Simulation summary

PBE gives InSc2BN4 [Cm] a ⟨d_NN⟩ (Sc site, 4-fold coordination) of 2.140 Å.
PBE gives In₃ScAl₂N₆ [Cm, #8] a ⟨d_NN⟩ (Sc site, 4-fold coordination) of 2.091 Å.
PBEsol predicts that Sc₃Al₅N₈ [Pm, #6] has a ⟨d_NN⟩ (Sc site, 4-fold coordination) of 2.052 Å.
PBEsol gives ScAl7N8 [Cm] a ⟨d_NN⟩ (Sc site, 4-fold coordination) of 2.048 Å.
PBEsol gives ScAl₃O₆ [Pm, #6] a ⟨d_NN⟩ (Sc site, 4-fold coordination) of 1.955 Å.
PBEsol gives AsGaSc₂N₄ [Pm, #6] a ⟨d_NN⟩ (Sc site, 4-fold coordination) of 2.139 Å.
r²SCAN gives Sc₂AlBN₄ [Pm, #6] a ⟨d_NN⟩ (Sc site, 4-fold coordination) of 2.184 Å.
PBE predicts that In2GaScN4 [Cm] has a ⟨d_NN⟩ (Sc site, 4-fold coordination) of 2.104 Å.